First-principles data

With DFT-HSE06, we obtain for ZnPbF6 (R-3) (+3% uniaxial strain along [1-100]) a lowest ω_opt(Γ) (< 0 if imaginary) of 74.54 cm⁻¹. Calculations on In3Al2P3As2 (R3m) (at 1.5 GPa) with DFT-PBEsol yield a lowest ω_opt(Γ) (< 0 if imaginary) of 35.25 cm⁻¹. With PET-OMat-S (machine-learned potential), we obtain for RbKCa2P2 (P4mm) a lowest ω_opt(Γ) (< 0 if imaginary) of 48.27 cm⁻¹. With DFT-HSE06, we obtain for wurtzite MgSe (P6_3mc) (-4.5% biaxial strain in the (10-10) plane, other dimensions held) a lowest ω_opt(Γ) (< 0 if imaginary) of 49.10 cm⁻¹. With DFT-PBEsol, we obtain for Mo2NbRu2Cu (P4mm) a lowest ω_opt(Γ) (< 0 if imaginary) of 91.86 cm⁻¹, a phonon-limited in-plane resistivity ρab at 300 K of 26.69 micro-ohm cm, a phonon-limited resistivity along the c axis at 300 K of 53.93 micro-ohm cm, a λep of 1.373 and an electron mean free path λ (300 K) of 2.431 nm. With DFT-PBEsol, we obtain for Zn2SeTe (Pmn2_1) a lowest ω_opt(Γ) (< 0 if imaginary) of 49.45 cm⁻¹. With DFT-PBEsol, we obtain for Ti2Ni (I4/mmm) a lowest ω_opt(Γ) (< 0 if imaginary) of 179.1 cm⁻¹. With DFT-HSE06, we obtain for WRuIrRh (Pmmm) a lowest ω_opt(Γ) (< 0 if imaginary) of 71.74 cm⁻¹. Calculations on Pd2AuSn2 (P-3m1) with PET-OMat-S (machine-learned potential) yield a lowest ω_opt(Γ) (< 0 if imaginary) of 62.81 cm⁻¹. With PET-OMat-S+D3(BJ) (machine-learned potential), we obtain for MgIn2S4 (I-42m) a lowest ω_opt(Γ) (< 0 if imaginary) of 75.96 cm⁻¹. Calculations on Ga2Al3P3As2 (R3m) with DFT-r2SCAN yield a lowest ω_opt(Γ) (< 0 if imaginary) of 53.72 cm⁻¹, an ε∞ (isotropic average) of 8.616 and a long-wavelength refractive index n∞ averaged over polarisation directions of 2.935. With DFT-r2SCAN, we obtain for Ba2PtO4 (Pbam) a lowest ω_opt(Γ) (< 0 if imaginary) of 52.10 cm⁻¹.